rev-vdW-DF2 run on the reaction Si2H6* → SiH3SiH2* + H* on Mo(110) precovered with 10.7 O per nm², 1.12 nm² cell (remark: this method missed its lab check on clean surfaces' barriers; the layer has a lower arrangement that the search missed; the barrier may be too low, as DFT didn't follow the whole path; any barrier to entering the layer is left out) finished: apparent activation barrier, referenced to the gas-phase reactant = -0.62 eV
RPBE//rev-vdW-DF2 run on O2_ads → 2 O_ads on Rh(111) (preadsorbed acac, 1.9 nm⁻²), 1.57 nm² cell, acac: acetylacetonate (remark: any barrier to entering the layer is left out) finished: apparent activation barrier, referenced to the gas-phase reactant = -0.81 eV
RPBE//rev-vdW-DF2 run on the reaction AlF2I* → AlFI* + F* on Al/Ir-terminated IrAl(110) finished: apparent activation barrier, referenced to the gas-phase reactant = -0.76 eV
rev-vdW-DF2 run on the reaction Si2H6* → 2 SiH3* on Si-terminated C54-TiSi2(111) precovered with 4.4 CH3CH(CH3)O per nm², 1.36 nm² cell (remark: this method missed its lab check on clean surfaces' barriers; the layer has a lower arrangement that the search missed; the surface itself rearranges; counts from the reactant's rearranged layer; the top may be too high, as its layer is in a higher form than the reactant's; the search may have missed a lower arrangement of the layer; only an estimate, as no saddle converged) finished: apparent activation barrier, referenced to the gas-phase reactant = 1.06 eV
optB88-vdW//rev-vdW-DF2 run on SiI3CH3(a) → SiI2CH3(a) + I(a) on the Si-terminated (10-12) face of NbSi2 (remark: the same calculation in rev-vdW-DF2 missed its lab check) finished: apparent activation barrier, referenced to the gas-phase reactant = -0.59 eV
r2SCAN+rVV10//rev-vdW-DF2 run on MoCl5* dissociation into MoCl4* and Cl* on the Si-terminated (112) surface of tetragonal MoSi2 with 19.4 preadsorbed Mo atoms per nm², surface cell area 1.24 nm² (remark: the same calculation in rev-vdW-DF2 missed its lab check on clean surfaces' barriers; the saddle has no imaginary mode on a rigid slab; further bonds break past the saddle) finished: apparent activation barrier, referenced to the gas-phase reactant = -8.70 eV
RPBE//rev-vdW-DF2 run on cyclo[CH(CH2CH3)CH2CH2CH2CH2]* → cyclo[C(CH2CH3)CH2CH2CH2CH2]* + H* on Ni(111) finished: apparent activation barrier, referenced to the gas-phase reactant = 1.85 eV
rev-vdW-DF2 run on the reaction Ru(EtCp)2* → Ru(cyclo[C(CHCH3)CHCHCHCH])(EtCp)* + H* on Ru(0001) precovered with 10.1 H per nm², 1.59 nm² cell (remark: this method missed its lab check on clean surfaces' barriers; the search may have missed a lower arrangement of the layer; any barrier to entering the layer is left out) finished: apparent activation barrier, referenced to the gas-phase reactant = -0.74 eV
RPBE//rev-vdW-DF2 run on surface step SiFI3(ads) → SiI3(ads) + F(ads) on CsCl-structured RuSi(110) with mixed Ru/Si termination (remark: only an estimate, as no saddle converged; further bonds break past the saddle) finished: apparent activation barrier, referenced to the gas-phase reactant = 1.19 eV
rev-vdW-DF2 run on SiI3N(C(CH3)(NCH3))(CH3)* → Me-amd* + SiI3* on Si-terminated RhSi(011) (MnP-type, b < a < c), Me-amd: N,N'-dimethylacetamidinate (remark: this method missed its lab check; only an estimate, as no saddle converged; a reactant or product has no intact minimum; further bonds break past the saddle) finished: apparent activation barrier, referenced to the gas-phase reactant = -0.95 eV
rev-vdW-DF2 run on the reaction AlH2I* → AlH2* + I* on Al/Rh-terminated RhAl(110) (remark: this method missed its lab check; the barrier may be far too high, as the path may not begin at the reactant's lowest pose; the saddle is mainly another motion than the bond's breaking) finished: apparent activation barrier, referenced to the gas-phase reactant = -2.60 eV
r2SCAN+rVV10//rev-vdW-DF2 run on decomposition of adsorbed SiI3N(C(CH3)(NCH3))(CH3) to adsorbed SiI2N(C(CH3)(NCH3))(CH3) and an adsorbed iodine atom on the silicon-terminated (011) surface of IrSi (indexed with b < a < c) (remark: the same calculation in rev-vdW-DF2 missed its lab check) finished: apparent activation barrier, referenced to the gas-phase reactant = -1.70 eV
RPBE//rev-vdW-DF2 run on reaction Cu(hfac)(vtms)* → Cu(vtms)* + hfac* on Al-terminated θ-CuAl2(001) precovered with 15.9 Al per nm², 1.83 nm² cell, hfac: hexafluoroacetylacetonate, vtms: vinyltrimethylsilane, SiC5H12 (remark: the saddle has no imaginary mode on a rigid slab; the surface itself rearranges; the top lies below the separated reactants or products) finished: apparent activation barrier, referenced to the gas-phase reactant = -0.56 eV, TS energy shift, covered minus clean surface, gas-referenced = 0.59 eV
RPBE//rev-vdW-DF2 run on the reaction Ni(CO)4* → Ni(CO)3* + CO* on Al/Ni-terminated NiAl(110) precovered with 22.4 Ni per nm², 0.94 nm² cell finished: apparent activation barrier, referenced to the gas-phase reactant = -0.81 eV
rev-vdW-DF2 run on decomposition of adsorbed SiCl3I to adsorbed SiCl3 and adsorbed I on silicon-terminated HfSi(210) (indexed with b < c < a) (remark: this method missed its lab check; the barrier may be too low, as DFT didn't follow the whole path; it probably has a faster way to split) finished: apparent activation barrier, referenced to the gas-phase reactant = -2.02 eV
rev-vdW-DF2 run on the reaction SiI3N(C(CH3)(NCH3))(CH3)* → Me-amd* + SiI3* on Si-terminated CoSi2(111), Me-amd: N,N'-dimethylacetamidinate (remark: this method missed its lab check; only an estimate, as no saddle converged) finished: apparent activation barrier, referenced to the gas-phase reactant = -0.18 eV
RPBE//rev-vdW-DF2 run on the reaction SiCl3CH3* → SiCl2CH3* + Cl* on Si-terminated PtSi(011) (axes b < a < c) finished: apparent activation barrier, referenced to the gas-phase reactant = 1.06 eV
r2SCAN+rVV10//rev-vdW-DF2 run on the reaction Co(iPr-amd)2* → Co(CH3CH(CH2)NC(CH3)NCH(CH3)CH3)(iPr-amd)* + H* on Co/Si-terminated CoSi(100), iPr-amd: N,N'-diisopropylacetamidinate (remark: the same calculation in rev-vdW-DF2 missed its lab check; the energy of spin polarization is rev-vdW-DF2's; may be bound too weakly, as this method favours another spin; the barrier may be too low, as DFT didn't follow the whole path; the slab's lower magnetic state isn't used) finished: apparent activation barrier, referenced to the gas-phase reactant = -3.50 eV
optB88-vdW//rev-vdW-DF2 run on reaction O2* → 2 O* on Ir(111) precovered with 1.2 (MeCp) per nm², surface cell area 1.61 nm² (remark: the same calculation in rev-vdW-DF2 missed its lab check on clean surfaces' barriers; any barrier to entering the layer is left out) finished: apparent activation barrier, referenced to the gas-phase reactant = -1.70 eV
rev-vdW-DF2 run on SiHI3* → SiI3* + H* on the Si-terminated tetragonal WSi2(112) surface (remark: this method missed its lab check; further bonds break past the saddle) finished: apparent activation barrier, referenced to the gas-phase reactant = -0.55 eV
optB88-vdW//rev-vdW-DF2 run on decomposition of adsorbed Si2H6 to adsorbed SiH3SiH2 and adsorbed H on silicon-terminated TiSi(210) (indexed with b < c < a) (remark: the same calculation in rev-vdW-DF2 missed its lab check; the barrier may be far too high, as the path may not begin at the reactant's lowest pose) finished: apparent activation barrier, referenced to the gas-phase reactant = -1.28 eV
r2SCAN+rVV10//rev-vdW-DF2 run on decomposition of adsorbed Al(CH3)Br2 to adsorbed AlBr2 and adsorbed CH3 on the W(110) surface (remark: the same calculation in rev-vdW-DF2 missed its lab check; only an estimate, as no saddle converged; a reactant or product has no intact minimum) finished: apparent activation barrier, referenced to the gas-phase reactant = -0.84 eV
RPBE//rev-vdW-DF2 run on reaction tmeda* → CH3N(CH2)CH2CH2N(CH3)CH3* + H* on Al/Co-terminated CoAl(110), tmeda: tetramethylethylenediamine finished: apparent activation barrier, referenced to the gas-phase reactant = 1.05 eV
RPBE//rev-vdW-DF2 run on H abstraction from adsorbed SiH3OC(CH3)(CHC(CH3)(O)), giving SiH2OC(CH3)(CHC(CH3)(O))* + H*, on Co(0001) (remark: the path may rise further; it probably has a faster way to split; only an estimate, as no saddle converged; further bonds break past the saddle) finished: apparent activation barrier, referenced to the gas-phase reactant = 0.68 eV